First-principles data

Calculations on orthorhombic rubidium lithium chloride (RbLiCl₂) (Cmcm) with HSE06 yield a calculated E_gap of 6.61 eV.
Calculations on tetragonal lutetium scandium antimonide (Lu₃ScSb₂) (P-4m2) with PBEsol yield a calculated E_gap of 0.00 eV.
With HSE06, we obtain for tetragonal potassium lithium oxide (KLiO) (P4/nmm) a calculated E_gap of 5.04 eV.
Calculations on tetragonal Li₂CdSiO₄ (I-42m) with DD-r²SCANH with spin-orbit coupling yield a calculated E_gap of 6.09 eV.
Calculations on orthorhombic yttrium gallium germanide (Y₄GaGe₃) (Pmm2) with r2SCAN yield a calculated E_gap of 0.00 eV.
Calculations on Cs₂AgSbCl₆ double perovskite (Fm-3m) with HSE06 yield a calculated E_gap of 2.15 eV.
Calculations on trigonal potassium titanium fluoride (K₂TiF₆) (P-3m1) with r2SCAN yield a calculated E_gap of 5.47 eV.
Calculations on monoclinic rubidium potassium tantalum oxide (RbKTa₂O₆) (Cm) with PBE0 yield a calculated E_gap of 4.55 eV.
Calculations on tetragonal RbCl₂F (P4/mmm) with HSE06 yield a calculated E_gap of 3.91 eV.
With HSE06, we obtain for orthorhombic cesium manganese gold telluride (CsMnAuTe₂) (Cmme) a calculated E_gap of 2.51 eV.
Calculations on triclinic K₂Na₂Se₃S₃ (P1) with an optimally tuned hybrid with spin-orbit coupling yield a calculated E_gap of 2.57 eV.
With HSE06, we obtain for rhombohedral strontium tin sulfide (SrSn₃S₄) (R3m) a calculated E_gap of 1.21 eV.